According to r2SCAN+rVV10, the monoclinic BaSb2(10-2) surface (space group P21/m, no. 11) (top layer Sb, then BaSb) has a mean in-plane tensile surface stress of 0.7 N/m.
According to r2SCAN with HSE06 band edges, fluorine at the oxygen position (F_O) in monoclinic Sr2Bi2O5 (space group P21/m, no. 11) (site 4f at 0.19 0.51 0.93) has an E(+1/0) - E_VBM of 2.66 eV, an E_CBM - E(+1/0) of 0.56 eV, an E(0/-1) - E_VBM of 2.81 eV and an E_CBM - E(0/-1) of 0.41 eV.
At the r2SCAN+rVV10 level, the monoclinic Cu2CdGeTe2Se2(11-1) surface (space group C2, no. 5) (top layer CdTeSe, then Ge, from the bulk band edges) shows a CBM depth below vacuum of 5.09 eV.
According to r2SCAN+rVV10 with HSE06 band edges, a selenium monovacancy (V_Se) in cubic ordered ZnTe0.75Se0.25 (space group P-43m, no. 215) has an E(+2/0) - E_VBM of 0.97 eV and an E_CBM - E(+2/0) of 1.12 eV.
At the r2SCAN level, the (10-1) surface of Ag3F8 (space group P21/c) (ending in half a plane of Ag over AgF3) shows an occupied surface-state energy relative to the VBM of 0.26 eV, an energy separation of unfilled surface states below the conduction-band bottom of 0.15 eV and a mean in-plane tensile surface stress of -0.2 N/m.
According to r2SCAN with HSE06 band edges, Sn on In's site in Ag2InAlO4 (space group P-3m1) has an E(+1/0) - E_VBM of 1.99 eV and an E_CBM - E(+1/0) of 0.06 eV.
At the r2SCAN level, a configurationally random alloy of Sr4Hf2.286Ti0.714O10 (space group I4/mmm, no. 139) shows an average Hf–O bond length of 2.07 Å and an average Ti–O bond length of 1.98 Å.
According to HSE06, the monoclinic Tl2Sn2S3(100) surface (space group C2/c, no. 15) (top layer a half layer of S, then TlSn, from the bulk band edges) has a valence band maximum below the vacuum level of 5.22 eV.
According to HSE06, migration of the silicon interstitial in bulk 2H-MoS2 (q=0) (remark: this method missed its lab check) has a ΔE_m for migration in the (0 0 1) plane of 0.63 eV.
At the r2SCAN on a learned potential's paths level, migration of the calcium interstitial in orthorhombic Ca3SiO (space group Imma, no. 74) (ion charge: 2, path: the easiest) shows an activation energy for migration of 0.26 eV.
At the HSE06 level, a carbon–yttrium defect pair (C_O–Y_Hf) in monoclinic HfO2 (remark: C_O–Y_Hf(+5) has rearranged away from the named sites; C_O–Y_Hf(+5) may not be converged) shows an E(+5/+3) - E_VBM of 2.30 eV and an E_CBM - E(+5/+3) of 3.38 eV.
According to r2SCAN+rVV10, monoclinic PtVTe4 (space group C2/m, no. 12) has a magnetic moment per atom of 0.29 μB per atom.